First-principles data

| Compound | Space group | Functional | Result |
|---|---|---|---|
| Li$_4$AlCrO$_6$ | No. 5 | r2SCAN+U | electron effective mass along a direction 3° from [100] 4.6 m_0; b-axis electron effective mass 10 m_0; electron mass 3° off the ab-plane normal 13 m_0 |
| Rb2YPuO4 | P2/m | r²SCAN | electron effective mass along a direction 2° from [100] 0.66 m_0; b-axis electron effective mass 1.0 m_0; electron mass 2° off the ab-plane normal 1.1 m_0 |
| LiMnF4·H2O | Pnma | r2SCAN+U | b-axis electron effective mass 2.8 m_0; electron m* (∥ c) 5.9 m_0; electron effective mass along the a axis 6.1 m_0 |
| VAt$_2$ | No. 164 | r2SCAN+rVV10 | effective mass of conduction electrons within the a–b plane 1.4 m_0; electron m* (∥ c) 11 m_0 |
| Ag2MnSnCl6 | R-3 | r2SCAN+U+rVV10 | effective mass of conduction electrons within the a–b plane 0.59 m_0; electron m* (∥ c) 2.1 m_0 |
| Cs$_2$Rb$_4$Be$_2$O$_5$ | No. 12 | r²SCAN | b-axis electron effective mass 0.39 m_0; electron mass in a direction 9° away from the perpendicular to the b–c plane 0.40 m_0; m$_e$* at 9° from c 0.42 m_0 |
| CsRb$_2$Cl$_3$ | No. 71 | r2SCAN+rVV10 | electron effective mass along the a axis 0.43 m_0; b-axis electron effective mass 0.43 m_0; electron m* (∥ c) 0.44 m_0 |
| KGaCl$_3$ | No. 14 | r2SCAN+rVV10 | electron mass 14° off the ab-plane normal 2.0 m_0; b-axis electron effective mass 6.2 m_0; electron effective mass along a direction 14° from [100] 9.9 m_0 |
| CaV$_4$O$_{10}$ | No. 25 | r2SCAN+U | electron effective mass along the a axis 1.8 m_0 |
| Sr$_7$CaMn$_3$Ti$_5$O$_{24}$ | No. 8 | r2SCAN+U | electron effective mass along the a axis 0.35 m_0; b-axis electron effective mass 0.37 m_0 |
| AcMgSnBr | No. 166 | r2SCAN+rVV10 | effective mass of conduction electrons within the a–b plane 0.42 m_0; electron m* (∥ c) 1.0 m_0 |
| Na$_2$In$_2$(HPO$_4$)$_4$·H$_2$O | No. 2 | r²SCAN | electron effective mass at 18° from [10$\bar{1}$] 0.47 m_0; electron effective mass at 13° from [101] 0.49 m_0; electron effective mass at 16° from the normal to the ac plane 0.57 m_0 |
| CaHfGeO5 | C2/c | r²SCAN | b-axis electron effective mass 0.42 m_0; electron mass in a direction 19° away from the perpendicular to the b–c plane 0.46 m_0; m$_e$* at 19° from c 0.53 m_0 |
| Sn(OH)Br | C2/m | r2SCAN+rVV10 | electron effective mass along the a axis 0.26 m_0; b-axis electron effective mass 0.39 m_0; conduction-band effective mass normal to the (001) plane 0.85 m_0 |
| CaY$_2$S$_4$ | No. 62 | r²SCAN | b-axis electron effective mass 0.33 m_0; electron m* (∥ c) 0.81 m_0; electron effective mass along the a axis 1.3 m_0 |
| C$_{24}$H$_{30}$Fe$_4$O$_{14}$ | No. 2 | r2SCAN+rVV10 | electron effective mass along the a axis 2.8 m_0 |
| C$_{15}$H$_{15}$BrN$_2$O$_3$ | No. 2 | r2SCAN+rVV10 | electron effective mass m$_e$* (4° off the b-axis) 5.3 m_0; electron mass in a direction 3° away from the perpendicular to the b–c plane 11 m_0; electron mass 4° off the ab-plane normal 32 m_0 |
| Mg(H$_2$PO$_2$)$_2$·6H$_2$O | No. 137 | r2SCAN+rVV10 | effective mass of conduction electrons within the a–b plane 0.97 m_0; electron m* (∥ c) 16 m_0 |
| C$_8$H$_8$ClNO$_6$ | No. 2 | r2SCAN+rVV10 | electron mass in a direction 13° away from the perpendicular to the b–c plane 1.4 m_0; electron effective mass m$_e$* (9° off the b-axis) 5.1 m_0 |
| edgarbaileyite (Hg$_6$Si$_2$O$_7$) | - | r²SCAN | electron effective mass at 29° from [101] 0.67 m_0; b-axis electron effective mass 0.75 m_0; electron effective mass at 9° from [10$\bar{1}$] 1.7 m_0 |
| FeHfSbO$_6$ | No. 102 | r2SCAN+U | effective mass of conduction electrons within the a–b plane 21 m_0; electron m* (∥ c) 1.5 m_0 |
| Tl$_3$AgPu$_2$Se$_6$ | No. 12 | r2SCAN+rVV10 | b-axis electron effective mass 3.9 m_0; electron effective mass along the a axis 4.0 m_0 |
| NaNpH2Cl8 | P-1 | r2SCAN+rVV10 | electron mass 8° off the ab-plane normal 14 m_0; electron mass in a direction 10° away from the perpendicular to the b–c plane 19 m_0; electron effective mass m$_e$* (8° off the b-axis) 33 m_0 |
| CoSBr | No. 59 | r2SCAN+rVV10 | b-axis electron effective mass 0.27 m_0; electron effective mass along the a axis 3.1 m_0; electron m* (∥ c) 4.4 m_0 |